Computed values

At the PW91 level, the (11-20) surface of BaSi2 (P6/mmm) (8.2 Å film) shows a density of electronic states g(E) within roughly 0.2 eV on either side of the Fermi level of 0.304 states/eV per atom.